DFT results

With r2SCAN, we obtain for Ag on Ta's site in TaC (space group Fm-3m) (remark: not checked against measurements) an E_sol(Ag), μ_Ag = E_bulk(Ag), μ_Ta = E_bulk(Ta) of 5.61 eV.
Calculations on interstitial B in Rh (space group Fm-3m) (most stable site, B next to 6 Rh, B taken from B2H6 with release of H2) with r2SCAN+rVV10 on rescaled r2SCAN geometries (remark: the same calculation in r2SCAN missed its lab check on heats of solution) yield a solution energy E_sol excluding zero-point energy of -0.12 eV and a dissolution energy with r2SCAN zero-point correction of -0.45 eV.
With HSE06 on r2SCAN geometries, we obtain for an extra Ru atom in organosilicate glass (SiCOH) with two methyl groups to three Si (charge 0, mean over cells' lowest sites) (remark: not checked against measurements; the glass is a bond-switching model) a dissolution energy with respect to a free Ru atom of -1.37 eV.
With RPBE on r2SCAN geometries, we obtain for Co on Ti's site in Ti3SiC2 (space group P63/mmc) (the lowest of the inequivalent sites) (remark: not checked against measurements) an E_sol(Co), μ_Co = E_bulk(Co), μ_Ti = E_bulk(Ti) of 2.60 eV.
With rev-vdW-DF2 on r2SCAN+rVV10 geometries, we obtain for one H2 molecule in a-TiSi2O6 (lowest-energy solute site in one amorphous cell, centred 3.13 Å from the nearest atom of the solute-free host, minimum solute–host separation r(H–O) = 2.84 Å) (remark: not checked against measurements; a learned potential made the glass) a ΔE_sol (free gas → dissolved state, negative if exothermic) of -0.13 eV.
Calculations on one HF molecule in porous OSG (SiCOH) with CH3/Si = 2/3 (Si27C18O45H54 cell) (lowest-energy solute site in one amorphous cell, centred 2.62 Å from the nearest atom of the solute-free host, minimum solute–host separation r(H–O) = 1.66 Å) with r2SCAN+rVV10 (remark: not checked against measurements; the glass is a bond-switching model) yield a ΔE_sol (free gas → dissolved state, negative if exothermic) of -0.51 eV and a vibrational zero-point contribution to the solution energy E_sol of 0.07 eV.
With PBEsol on r2SCAN geometries, we obtain for Hf on Al's site in CuAl2 (space group I4/mcm) (rich limits set by the pure elements or spontaneous vacancies, ignoring other compounds) (remark: not checked against measurements) a dissolution energy of Hf from bulk Hf (Cu-rich) of -0.55 eV and a dissolution energy of Hf from bulk Hf (Al-rich) of -0.29 eV.
Calculations on one N2 molecule in organosilicate glass (SiCOH) with CH2 as a quarter of its bridges (modelled as Si32C16O48H32) (at one cell's lowest site, centred 3.25 Å from the nearest atom of the undisturbed glass, closest contact N to H 2.98 Å) with r2SCAN+rVV10 (remark: not checked against measurements; the glass is a bond-switching model) yield a ΔE_sol (free gas → dissolved state, negative if exothermic) of -0.24 eV and a vibrational zero-point contribution to the solution energy E_sol of 0.01 eV.